Calculated properties

[r²SCAN shifted to the HSE06 gap] orthorhombic Gd2GeO5 (space group Pnma): long-wavelength index of refraction = 1.92, high-frequency dielectric constant = 3.68, n(589 nm) = 1.95, long-wavelength birefringence = 0.017, Δn(589 nm) = 0.019, Abbe value = 46 [measured: Gd2GeO5 (P21/c): refractive index 1.941]
[r²SCAN+rVV10 shifted to the HSE06 gap] Tl2Nb3Br9 (space group C2/m): long-wavelength index of refraction = 2.68, high-frequency dielectric constant = 7.16, n(589 nm) = 2.46, long-wavelength birefringence = 0.009, Δn(589 nm) = 0.131, absorption threshold for vertical transitions at α = 1 μm⁻¹ = 1.43 eV
[r²SCAN+rVV10 shifted to the HSE06 gap] triclinic C32H26N2O4 (space group P-1): long-wavelength index of refraction = 2.16, high-frequency dielectric constant = 4.68, n(589 nm) = 2.05, long-wavelength birefringence = 1.068, Δn(589 nm) = 0.979, absorption threshold for vertical transitions at α = 1 μm⁻¹ = 1.39 eV
[r²SCAN+U shifted to the HSE06 gap] monoclinic AlMnO5Pa (space group C2/c): long-wavelength index of refraction = 2.17, high-frequency dielectric constant = 4.70, n(589 nm) = 2.25, long-wavelength birefringence = 0.084, Δn(589 nm) = 0.080, Abbe value = 18
[r²SCAN shifted to the HSE06 gap] La2PuO6 (space group Immm): long-wavelength index of refraction = 2.41, high-frequency dielectric constant = 5.82, n(589 nm) = 2.71, long-wavelength birefringence = 0.106, Δn(589 nm) = 0.141, absorption threshold for vertical transitions at α = 1 μm⁻¹ = 1.96 eV
[r²SCAN shifted to the HSE06 gap] trigonal AlBaIO6 (space group P312): long-wavelength index of refraction = 1.76, high-frequency dielectric constant = 3.11, n(589 nm) = 1.79, long-wavelength birefringence = 0.014, Δn(589 nm) = 0.016, Abbe value = 47
[r²SCAN+rVV10 shifted to the HSE06 gap] PdSBrCl (space group P-1): long-wavelength index of refraction = 2.54, high-frequency dielectric constant = 6.43, n(589 nm) = 2.85, long-wavelength birefringence = 0.524, Δn(589 nm) = 0.662, absorption threshold for vertical transitions at α = 1 μm⁻¹ = 2.49 eV
[r²SCAN shifted to the HSE06 gap] trigonal O2SeSr2TeZn2 (space group P3m1): long-wavelength index of refraction = 2.26, high-frequency dielectric constant = 5.10, n(589 nm) = 2.38, long-wavelength birefringence = 0.180, Δn(589 nm) = 0.239, absorption threshold for vertical transitions at α = 1 μm⁻¹ = 3.22 eV